hydrogen diffusion via Si⁰-Si³⁺-O in Si(110)/SiO2 interface model H (entry 52, d(Si-Si) = 2.31 Å, ∠Si-O-Si = 146°) was studied in r²SCAN (CP2K, on a learned potential's structure), where its energy change in the hop equals 0.401 eV and its migration barrier equals 1.44 eV.
Within r²SCAN (VASP, relaxed), wide model 7 of the a-Ti0.50Si0.50/Si interface with S_Si in plane 3 (site 1, 4 Si in the first shell) is found to have a segregation energy from the bulk of -1.77 eV, a shift of the electron barrier of -0.205 eV and a volume added by the dopant of -2.69 Å³.
a Σ17(530) grain boundary in W with Cl in hole 1 and Cl in hole 3 and its tight atom taken out was studied in PET-MAD (a learned potential), where its segregation energy per defect equals -3.60 eV, its boundary energy equals -1.70 J/m² and its excess volume equals 1.78 Å.
a (10-12) grain boundary in ruthenium with interstitial oxygen at both site 1 and site 2 was studied in PET-MAD (a learned potential), where its segregation energy per defect equals -1.40 eV, its boundary energy equals -1.88 J/m² and its excess volume equals 1.22 Å.
Sb for Si in plane 1 (site 1, with 1 Ti, 2 Ge and 2 Si as neighbours) at a contact of amorphous Ti0.50(Si,Ge)0.50 on Si0.5Ge0.5, sample 9 was studied in PET-MAD (a learned potential, unrelaxed), where its segregation energy from the bulk equals 0.132 eV.
the Ir Σ5(210) GB with interstitial P (site 1) and interstitial B (site 2) in a 2× supercell was studied in PET-MAD (a learned potential), where its segregation energy per defect equals -1.20 eV, its boundary energy equals 0.22 J/m² and its excess volume equals 0.730 Å.
Within PET-MAD (a learned potential, unrelaxed), the amorphous Ti0.50(Si,Ge)0.50 contact to Si0.5Ge0.5 with Se replacing Ge in the film (wide sample 10, site 4, neighbouring atoms 3 Ti, 1 Ge and 2 Si) is found to have a segregation energy from the bulk of -2.19 eV.
B for Si in plane 3 (site 3, with 4 Si as neighbours) at a contact of amorphous Zr0.50Si0.50 on Si, sample 1 was studied in r²SCAN (VASP, relaxed), where its segregation energy from the bulk equals -0.175 eV, its shift of the electron barrier equals 0.489 eV and its volume added by the dopant equals -12.0 Å³.
Within DFT (r2SCAN), a Σ19(116) grain boundary in W with B in hole 2 is found to have a segregation energy per defect of -3.92 eV, a boundary energy of 0.728 J/m², an excess volume of 0.416 Å and a specific resistance of 1.215 fΩ m².
a Σ13(134) iridium grain boundary with F substituted at the spacious site, N substituted at the compressed site and one C atom in interstitial void 3 was studied in DFT (r2SCAN), where its segregation energy per defect equals -0.863 eV, its boundary energy equals 0.749 J/m², its excess volume equals 1.15 Å and its specific resistance equals 1.170 fΩ m².
B_Si at the a-Ti0.50(Si,Ge)0.50/Si0.5Ge0.5 contact (sample 14, plane 4, site 1, neighbours: 2 Ge, 2 Si) was studied in a tunnelling model on r²SCAN (VASP, relaxed, k points: 6), where its log10 of the contact resistivity in Ω cm² equals -9.41.
Within LDA (SIESTA, unrelaxed, basis: double-ζ polarised), a Σ5 (310) boundary in molybdenum containing a substitutional sulfur impurity at the expanded site is found to have a specific resistance of 0.8534 fΩ m².
Within r²SCAN (VASP, relaxed, force limit: 0.01), Se_Si in the film at the a-Ti0.50Si0.50/Si interface (wide sample 6, site 14, coordination: 5 Ti, 2 Si) is found to have a segregation energy from the bulk of -1.75 eV, a shift of the electron barrier of 0.0118 eV and a volume added by the dopant of 2.80 Å³.
Within PET-MAD (a learned potential), O2 on a V monolayer on Pt(111) with 3/8 ML of preadsorbed O away from the pair is found to have a O2 dissociation barrier of 0.00 eV and a O2 dissociative adsorption energy of -12.0 eV.
Within r²SCAN (VASP, relaxed), a-Ti0.50Si0.50/Si (contact sample 13, dopant: B_Si, plane 5, site 1, NN: 4 Si) is found to have a segregation energy from the bulk of -0.366 eV, a shift of the electron barrier of 0.988 eV and a volume added by the dopant of -12.1 Å³.
a-Ti0.50Ge0.50/Ge (contact sample 2, dopant: Sb_Ge, plane 4, site 1, NN: 4 Ge) was studied in a tunnelling model on r²SCAN (VASP, relaxed), where its log10 of the contact resistivity in Ω cm² equals -9.63.
oxygen on Pt(111), after 30 L of O2 at 400 K was studied in kinetic Monte Carlo on BEEF-vdW (VASP), where its oxygen coverage equals 0.005 ML.
Within PET-MAD (a learned potential), the monolayer Al/Ag(111) surface with adsorbed oxygen is found to have a O adsorption energy at 1/4 ML of -5.29 eV, a O adsorption energy from 1/4 to 1/2 ML of -5.88 eV, a O adsorption energy from 1/2 to 1 ML of -6.70 eV and a upright O vibration at 1/4 ML of 380 cm⁻¹.
Within r²SCAN (VASP, free layers: 2, k points: 12, layers: 4), O_ads on (110)-oriented Nb is found to have a O adsorption energy at 1/4 ML of -4.99 eV and a change in work function at 1/4 ML of -0.17 eV.
Within PET-MAD (a learned potential), a Σ = 19 (331) rhodium grain boundary with a substitutional chlorine solute on the expanded site is found to have a segregation energy per defect of -2.00 eV and an excess volume of 1.21 Å.
Si migration along the Si¹⁺–Si¹⁺–O path at the Si(110)/SiO2 interface under -0.1% strain (model A, entry 61, Si–Si = 2.31 Å, ∠Si–O–Si = 150°) was studied in PET-MAD (a learned potential), where its formation energy relative to the atom in crystalline Si equals 4.43 eV and its energy change in the hop equals -2.24 eV.
Within HSE06 + spin-orbit coupling, the S_Ge defect at film site 8 of the a-Ti0.50(Si,Ge)0.50/Si0.5Ge0.5 contact (coordinated by 4 Ti and 2 Ge, wide sample 3) is found to have a segregation energy from the bulk of -3.46 eV and a shift of the electron barrier of -0.0186 eV.
Within PET-MAD (a learned potential), an O adlayer on a monolayer Al film on Au(111) under an imposed strain of +3% is found to have a O adsorption energy at 1/4 ML of -5.51 eV, a O adsorption energy from 1/4 to 1/2 ML of -6.15 eV, a O adsorption energy from 1/2 to 1 ML of -6.83 eV and a upright O vibration at 1/4 ML of 400 cm⁻¹.
Within r²SCAN (our DFT code, on a learned potential's structure), a (21-30) grain boundary in Ru with S in hole 1 is found to have a specific resistance of 0.8781 fΩ m².
Within HSE06 (our DFT code, layers: 4), oxygen on a monolayer of Ti on Ir on Pt(111) at +0.6% strain is found to have a O adsorption energy at 1/4 ML of -7.08 eV and a change in work function at 1/4 ML of 0.30 eV.
O/Ir/Rh/Ir(111) was studied in PET-MAD (a learned potential), where its O adsorption energy at 1/4 ML equals -2.96 eV, its O adsorption energy from 1/4 to 1/2 ML equals -2.30 eV, its O adsorption energy from 1/2 to 1 ML equals -0.892 eV and its upright O vibration at 1/4 ML equals 509 cm⁻¹.
an O-covered Pb monolayer on Pb/Tl(0001) under a strain of +7% was studied in PET-MAD (a learned potential), where its O adsorption energy at 1/4 ML equals -2.63 eV, its O adsorption energy from 1/4 to 1/2 ML equals -2.68 eV, its O adsorption energy from 1/2 to 1 ML equals -2.55 eV and its upright O vibration at 1/4 ML equals 215 cm⁻¹.
the insertion of AlH into ClH2Si-PH2 was studied in r²SCAN (PySCF), where its binding energy of the complex equals 62.28 kJ/mol, its insertion barrier equals 25.62 kJ/mol and its reaction energy equals -158.36 kJ/mol.
Within PET-MAD (a learned potential), P hopping along Si⁰-Si³⁺-NH(for O) at a Si(110)/SiO2 interface, model A (entry 43: Si-Si 2.37 Å, Si-O-Si 145°) at +1.5% strain is found to have an energy change in the hop of 1.46 eV and a migration barrier of 1.91 eV.
Within CCSD(T) (PySCF, jul-cc-pV(D+d)Z), the insertion reaction of SnCl2 with the H3Sn–NH2 σ bond is found to have a binding energy of the complex of 111.82 kJ/mol, an insertion barrier of 33.09 kJ/mol and a reaction energy of -36.69 kJ/mol.
Within LDA (SIESTA, unrelaxed, basis: double-ζ polarised, mesh ang: 28, transmission mesh ang: 130), the O-decorated Σ9(114) GB of Cu (interstitial position 1) is found to have a specific resistance of 0.4847 fΩ m².
As in a void on the film side of the a-Ti0.50(Si,Ge)0.50/Si0.5Ge0.5 interface (sample 12, site 1, coordinated by 1 Ti, 1 Ge and 2 Si) was studied in PET-MAD (a learned potential, unrelaxed), where its segregation energy from the bulk equals 1.33 eV.